Calculated properties

Compound & System & Functional & Remark & Transition-state energy relative to the gas-phase reactant [eV] \\
\hline
the reaction chd* → cyclo[CH2CHCHCHCHCH]* + H* on Ru(0001) precovered with 2.5 acac per nm² & 1.59 nm² cell, acac: acetylacetonate, chd: 1,3-cyclohexadiene & rev-vdW-DF2 & this method missed its lab check on clean surfaces' barriers; any barrier to entering the layer is left out & -1.36 \\
the reaction Mo(acac)3* → Mo(CH3C(O)CC(CH3)O)(acac)2* + H* on Mo(110) precovered with 14.3 Al per nm² & 1.75 nm² cell, acac: acetylacetonate & optB88-vdW//rev-vdW-DF2 & the same calculation in rev-vdW-DF2 missed its lab check on clean surfaces' barriers & -1.16 \\